AgBBa₂Se₄ (space group C222); r2SCAN+rVV10; volume 25.2 Å³/atom
Heusler Ru₂SnTi (space group Fm3̄m), temperature: 300, doping: 20; r2SCAN; electron conductivity effective mass m*_c (n = 10²⁰ cm⁻³, T = 300 K) 1.03 m0; complexity factor N_v*K* at an electron doping level of 10²⁰ cm⁻³ and T = 300 K 11.0; best-axis power factor S²σ at optimal electron doping at 300 K for a relaxation time of 10 fs 48.5 μW/(cm K²); p-type conductivity mass at 300 K and a doping level of 10²⁰ cm⁻³ 0.23 m0; complexity factor (p-type, 10²⁰ carriers/cm³, 300 K) 3.0; (S²σ)_max for hole doping along the highest-PF axis (CRTA, τ = 10 fs, T = 300 K) 6.6 μW/(cm K²)
lithium bicarbonate (space group Cc); HSE06; calculated E_gap 7.37 eV
Cs₃NiO₃ (space group P2₁/m); r2SCAN; calculated E_gap 0.72 eV
Cs2NbSeCl5 (space group I4mm); HSE06; magnetic moment per atom 0.00 μB per atom
Ca₅Ir₃O₁₂ (space group P6̄2m); r2SCAN+rVV10; volume 12.1 Å³/atom
CoFe₃Y₂ (space group P6₃/mmc); PBE; magnetic moment per atom 1.07 μB per atom
CuSe₂Tl (space group I4̄2d); r2SCAN; calculated E_gap 0.00 eV
F₂Mg₂O (space group P3̄m1); r2SCAN+rVV10; calculated E_g (freestanding monolayer) 6.37 eV
Yb2O2S (space group P-3m1); r2SCAN; volume 15.6 Å³/atom
PaNiP (space group P-6m2); r2SCAN; mass per unit volume 10.62 g/cm³; decomposition energy (negative if stable) -124 meV per atom; atomization energy per atom 5.98 eV atom⁻¹; D(E_F) 0.21 per eV per atom
LiSiP (space group Cmcm); HSEsol; formation enthalpy -0.40 eV atom⁻¹